ωB97X-D3(BJ) run on gas-phase reaction MoOCl4 + Si(OOH)(OSiH3)3 → Mo(OOSi(OSiH3)3)(OH)Cl4, second reactant: a molecular model of a hydroperoxide; surface modeled: silica (remark: the new group bends back onto the metal, which a surface may not allow) finished: r(H···O) in the product (cleaved bond) = 3.44 angstrom, MBO(Mo–O) for the new bond in the product = 0.95
ωB97X-D3(BJ) run on reactant complex of the gas-phase protolysis Al(CH3CH(CH3)O)(CH3)2 + CH3CH2OH → Al(CH3CH2O)(CH3)2 + CH3CH(CH3)OH, singlet state finished: H-O internuclear distance for the bond formed in going from reactants to products = 2.10 angstrom, Mayer bond order of the new H–O bond made by the reaction = 0.04